First-principles data

(11-20) GeSnPCl surface (R3m, #160), 5.9-Å-thick slab
functional: DFT-PBEsol
surface formation energy: 0.42 J/m²